| Compound | Symmetry | Case | Theory | Remark | Result |
|---|---|---|---|---|---|
| rhombohedral Hf2GaO | R3m | - | DFT (LDA) | - | density of states within about 0.2 eV of the Fermi level 0.771 states/eV per atom; mean Fermi velocity 2.357 10⁵ m/s |
| orthorhombic HfTa2W3 | Amm2 | - | AM05 | - | density of states within about 0.2 eV of the Fermi level 0.889 states/eV per atom |
| tetragonal CaGe2Ir2 | I4/mmm | - | rSCAN | - | density of states within about 0.2 eV of the Fermi level 0.614 states/eV per atom |
| tetragonal VCu | P4/mmm | - | optB86b-vdW | doubtful | density of states within about 0.2 eV of the Fermi level 1.086 states/eV per atom |
| hexagonal W4ZnGeC2 | P-6m2 | - | DFT (LDA) | - | density of states within about 0.2 eV of the Fermi level 0.434 states/eV per atom |
| monoclinic WTaGeSi3 | Cm | - | SOGGA11 | - | density of states within about 0.2 eV of the Fermi level 0.248 states/eV per atom |
| Cu2SnTe3 | Imm2 | +2% biaxial strain in the (010) plane | DFT-PBEsol | - | density of states within about 0.2 eV of the Fermi level 0.168 states/eV per atom; energy relative to the unstrained cell 6.604 meV/atom; mean in-plane stress, positive in tension 1.836 GPa |
| rock-salt ZrN | Fm-3m | -3% uniaxial strain along [111] | TPSS | - | density of states within about 0.2 eV of the Fermi level 0.318 states/eV per atom; mean Fermi velocity 10.24 10⁵ m/s |
| monoclinic TaTiMo2 | C2/m | - | DFT-r2SCAN | - | density of states within about 0.2 eV of the Fermi level 1.049 states/eV per atom; mean Fermi velocity 4.677 10⁵ m/s; Drude plasma energy (mean over directions) 6.997 eV; resistivity times mean free path, ρλ (mean over directions) 5.802 10⁻¹⁶ Ω m² |
| tetragonal ordered RuGe0.5Sn0.5 | P4/mmm | - | DFT-PBEsol | - | density of states within about 0.2 eV of the Fermi level 0.220 states/eV per atom; mean Fermi velocity 5.968 10⁵ m/s; Drude plasma energy (mean over directions) 5.072 eV; Drude plasma energy (in the basal plane) 5.231 eV; Drude plasma energy (along c) 4.737 eV; resistivity times mean free path, ρλ (mean over directions) 16.05 10⁻¹⁶ Ω m² |
| La3Zn2Ga | P4/mmm | +0.75% biaxial strain in the (100) plane | AM05 | - | density of states within about 0.2 eV of the Fermi level 1.102 states/eV per atom |
| tetragonal MnFe2ZnN | P4/mmm | +2% biaxial strain in the (110) plane | DFT-r2SCAN | - | density of states within about 0.2 eV of the Fermi level 0.447 states/eV per atom; spin polarisation near the Fermi level -66.61 %; largest spin moment on one atom 3.297 μB; energy relative to the unstrained cell 8.305 meV/atom; mean in-plane stress, positive in tension 5.572 GPa |
| hexagonal SrHgSn | P63mc | -2% uniaxial strain along [0001] | DFT-r2SCAN | - | density of states within about 0.2 eV of the Fermi level 0.117 states/eV per atom; energy relative to the unstrained cell 0.752 meV/atom; uniaxial stress, positive in tension -0.462 GPa |
| tetragonal BaNiGe | P4/nmm | - | DFT (LDA) | - | density of states within about 0.2 eV of the Fermi level 0.740 states/eV per atom |
| half-Heusler ErPtBi | - | -2% biaxial strain in the (001) plane | DFT-r2SCAN | doubtful: the differences between the cells may be largely numerical noise or rounding | density of states within about 0.2 eV of the Fermi level 2.256 states/eV per atom; mean Fermi velocity 0.340 10⁵ m/s; spin polarisation near the Fermi level -96.59 % |
| hexagonal LaPtCu4 | P-6m2 | on the lattice of SrPtCu4 | DFT-PBEsol | - | density of states within about 0.2 eV of the Fermi level 0.482 states/eV per atom; Drude plasma energy (mean over directions) 4.226 eV; Drude plasma energy (in the basal plane) 3.514 eV; Drude plasma energy (along c) 5.375 eV; resistivity times mean free path, ρλ (mean over directions) 14.46 10⁻¹⁶ Ω m²; resistivity times mean free path, ρλ (in the basal plane) 18.69 10⁻¹⁶ Ω m² |